DFT (r2SCAN) predicts that the (0001) facet of LaLi6As3 (space group P31m) (remark: may be polar) has a surface energy γ of 0.60 J m-2.
r2SCAN+U predicts that La3TiO6 (space group P-1) (remark: the magnetic order is undecided) has a site magnetic moment (max.) of 0.72 μ_B, a saturation magnetic polarisation J_s of 0.07 T and an energy by which FM order is favored over the best competing order of 0.0 meV per magnetic atom.
DFT (r2SCAN) predicts that W4Ta2Hf (space group P1) has an E_f of -0.07 eV/atom.
r2SCAN+rVV10 predicts that Bi2NbSb (space group Cm) has an E_f of -0.01 eV/atom.
r2SCAN+rVV10 gives LaFeAl (space group P4/nmm) a site magnetic moment (max.) of 2.55 μ_B, a saturation magnetic polarisation J_s of 0.00 T, a magnitude of the spin polarisation of the Fermi-level density of states of 0.00 % and an energy by which FM order is favored over the best competing order of -103 meV per magnetic atom.
r2SCAN+rVV10 gives Zr5Se8 (space group Cm) a total magnetic moment per atom of 0.00 μ_B/atom.
PBEsol+DMFT at 600 K with a fixed double counting predicts that Cr6Ti6Ge5Sb (space group P-62m) (double counting: fixed, kelvin: 600) has a magnetic-ion character at the poorer band edge in DMFT, set to 0 if gapless or if a wide band determines the gap of 0.00 %.
DFT (r2SCAN) gives the (10-11) facet of Ir2TiBa4O12 (space group R-3m) a surface energy γ of 0.45 J m-2.
r2SCAN+rVV10 predicts that Au2IrWSe6 (space group P21/m) has an E_f of -0.26 eV/atom.
r2SCAN+rVV10 predicts that TaCrScO7 (space group C2/c) has an E_f of -2.76 eV/atom.
DFT (r2SCAN) gives PdB (space group P1) a total magnetic moment per atom of 0.00 μ_B/atom.
DFT (r2SCAN) predicts that Ga3NiCo2 (space group P-3m1) has a total magnetic moment per atom of 0.31 μ_B/atom.